Computed values

Task: estimate the r2SCAN meta-GGA result for the (110) surface of Ni2AlSi (Fm-3m) (no spin).
Answer: work function 4.81 eV

Q: What does r2SCAN meta-GGA give for an AuCu3-type YPd$_3$(111) slab?
A: The work function is 4.00 eV.

Task: estimate the r2SCAN meta-GGA result for a LaAl$_2$Ge$_2$(01-12) slab (P-3m1).
Answer: work function 4.00 eV

Q: What does r2SCAN meta-GGA give for an iron palladium(103) slab (P4/mmm)?
A: The work function is 4.72 eV.

Task: estimate the r2SCAN meta-GGA result for an IrCuBe$_2$(210) slab (Fm-3m).
Answer: work function 4.67 eV

Task: estimate the r2SCAN meta-GGA result for the (11-20) surface of Sc3PtIn2 (P-3m1).
Answer: work function 4.12 eV

Q: What does r2SCAN meta-GGA give for a Sc$_2$HfN$_3$(01-12) slab (P-3m1)?
A: The work function is 2.02 eV.

Q: What does r2SCAN meta-GGA give for a NaAg$_2$Te$_2$(01-12) slab (P-3m1)?
A: The work function is 4.82 eV.

Q: What does r2SCAN meta-GGA give for a TaSi$_2$AsP$_3$(100) slab (Pnma)?
A: The work function is 5.35 eV.

Q: What does r2SCAN meta-GGA give for the (001) surface of Ir2SnTe (Pmmn)?
A: The work function is 4.87 eV.

Q: What does r2SCAN meta-GGA give for the (10-10) surface of ZrMoC2 (P63/mmc)?
A: The work function is 3.60 eV.

Task: estimate the r2SCAN meta-GGA result for an YHf$_2$Au$_7$(110) slab (P4/nmm).
Answer: work function 4.28 eV